Calculated properties

Cd<sub>2</sub>SeTe (space group P4/nmm), Ga atom occupying a Cd lattice site (next to 1 Se and 5 Te), 6.25% Ga
functional: HSE06 hybrid DFT
electronic DOS in a window of about ±0.4 eV centered on the Fermi energy: 0.099 states/eV per atom

HfAu<sub>2</sub>In (space group Fm-3m), Cd atom occupying an In lattice site, 1 in 8
functional: SCAN+rVV10
remark: doubtful: it includes the strain energy of another functional's geometry
substitution energy: -0.24 eV

InGa4BP6 (space group P3m1), Ge substituting for P (site 5 of 6), 1 in 24
functional: HSE06 hybrid DFT
theoretical HOMO-LUMO gap: 0.000 eV

Cd<sub>2</sub>Ge<sub>2</sub>PAs<sub>3</sub> (space group C2)
functional: HSE06 hybrid DFT
theoretical band gap E<sub>g</sub>: 0.80 eV

Hf3CuGa3 (space group C2/m), Zr substituting for Hf (9-fold site), 1 in 18
functional: r2SCAN meta-GGA
electronic DOS in a window of about ±0.4 eV centered on the Fermi energy: 0.528 states/eV per atom

NaBeP (space group P4/nmm)
functional: r2SCAN+D4
theoretical E<sub>g</sub> (direct): 2.013 eV

Sr<sub>2</sub>Ag<sub>3</sub>ZnAl<sub>4</sub> (space group P-4m2)
functional: r2SCAN meta-GGA
formation energy per atom: -0.26 eV per atom

AlSnS2 (space group I4/mcm)
functional: PET-OMat-S (machine-learned potential)
single-crystal elastic constant C44: 10.99 GPa
polycrystalline Poisson's ratio ν (Hill average): 0.342
longitudinal wave velocity of the polycrystalline aggregate: 3.994 km/s
polycrystalline transverse sound velocity: 1.959 km/s
Debye temperature (elastic): 226.7 K

Y<sub>2</sub>ScGa<sub>9</sub> (space group P4/mmm), neutral Ga vacancy (site 1 of 4), 24-atom cell
functional: HISS
electronic DOS in a window of about ±0.4 eV centered on the Fermi energy: 0.311 states/eV per atom

Cs<sub>2</sub>Li<sub>3</sub>Br<sub>5</sub>(0 1 0) surface (space group C2/m), 4.3 Å film
functional: HSE06 hybrid DFT
theoretical band gap E<sub>g</sub>: 5.65 eV

tetragonal AgInS<sub>2</sub>, Zr atom occupying an Ag lattice site, 1 in 10
functional: AM05
remark: doubtful: it includes the strain energy of another functional's geometry
substitution energy: 0.16 eV

CsHg (space group P-1)
functional: r2SCAN meta-GGA
formation energy per atom: -0.26 eV per atom

Ta<sub>2</sub>W<sub>3</sub>Si<sub>10</sub>(1 0 0) surface (space group C2/m), 12.5 Å film
functional: r2SCAN meta-GGA
workfunction: 4.62 eV

Hf<sub>3</sub>RhCo<sub>2</sub> (space group Cmmm)
functional: DFT (PBEsol)
formation energy per atom: -0.54 eV per atom

Cs<sub>2</sub>LiPO<sub>4</sub> (space group Cmc2<sub>1</sub>), Pt atom occupying a Li lattice site, 1 in 4
functional: HSE06 hybrid DFT
lattice constant a: 5.926 Å
b-axis lattice constant: 12.31 Å
cell parameter along the c axis: 8.462 Å
mean dopant-site bond length (CN = 4): 2.492 Å
lattice volume change on a per-atom basis: 6.375 %

ilmenite-type ZnGeO<sub>3</sub> (space group R-3), Te atom occupying a Zn lattice site, 1 in 8
functional: HSE06 hybrid DFT
remark: doubtful: two programs disagree under PBEsol
theoretical largest spacing between adjacent energy levels near the Fermi level: 1.960 eV